Simulation summary

Within r2SCAN+rVV10, CsInAs₄ (C2, No. 5) is found to have a mass density of 4.69 g/cm3, an energy relative to competing phases of 22 meV atom⁻¹ and a cohesive energy of 2.99 eV per atom.

K₂CuAl₃Te₆ (C2/c, No. 15) was studied in HSE06, where its calculated minimum direct band gap equals 2.69 eV.

Na₂YO₂F (P3̄m1, No. 164) was studied in r²SCAN, where its modulus of elasticity in shear equals 50 GPa and its Young's modulus of elasticity equals 124 GPa.

Within PBEsol, the (111) surface of Cu3Al (I4/mmm) is found to have a surface energy of 1.76 J m⁻².

MgS (P42/mnm) was studied in r²SCAN, where its calculated band gap equals 4.07 eV.

NdZnSi (P6̄m2, No. 187) was studied in r²SCAN (remark: 4f moments left out), where its net magnetization equals 0.00 μB/atom.

Li₄Mg₂GaAl (R3m, No. 160) was studied in r²SCAN, where its unscreened plasma frequency ωp from the r²SCAN functional equals 5.42 eV, its r2SCAN resistivity of a square wire of width 8 nm at room temperature equals 28.1 μΩ·cm, its phonon contribution to the resistivity at 77 K (Ziman formula, r2SCAN meta-GGA) equals 1.81 μΩ·cm, its electron transport lifetime τtr at room temperature (Drude model, r2SCAN) equals 13.9 fs, its temperature coefficient of the phonon-limited resistivity at room temperature in r2SCAN equals 0.376 % per K and its maximum-to-minimum directional resistivity ratio from the r²SCAN functional equals 1.19.

CaCeCu₂O₄ (C2/m, No. 12) (temperature: 300, grain: 50) was studied in Boltzmann equation in the hybrid HSE06, where its direction-averaged lattice thermal conductivity κ_lat at room temperature from the HSE06 phonon BTE equals 12.45 W/mK, its lattice thermal conductivity along the least conductive direction at room temperature (BTE, HSE06) equals 8.26 W/mK, its highest-to-lowest directional ratio of lattice thermal conductivity κl at room temperature obtained by solving the BTE with HSE06 equals 2.22, its mode-averaged relative phonon linewidth ⟨Γ/ω⟩ (HSE06 + BTE, 300 K) equals 2.13 %, its relative coherence contribution to the lattice thermal conductivity at room temperature (BTE, HSE06) equals 1.59 % and its isotropically averaged κph for 50 nm grains at room temperature at the HSE06 level equals 5.1 W/mK.